{"compound": "body-centered cubic vanadium", "method": "optB86b-vdW", "net magnetization [μ_B/atom]": 0.00}